Calculated properties

We ran HSE06+D3 on a 2D sheet of LaPtI (space group No. 164) (layer number N = 1) and found that its calculated smallest valence-to-conduction band gap at the same k-point is 1.616 eV. We ran MACE-MPA-0 (machine-learned potential) on the (112̄0) In₂Al₂BAs₅ surface (space group No. 160) (6.0 Å slab) and found that its E_surf is 0.29 J/m2. When phosphorus incorporated on the nitrogen sublattice in Fe₃PtN (space group No. 166) (substitution level 1/7) is calculated with HISS, the net spin magnetic moment per cell is 66.11 Bohr magnetons and the maximum local spin moment is 3.132 Bohr magnetons. When Nb2Te (space group P4/nmm) is calculated with rVV10, the E_form is -0.23 eV/atom.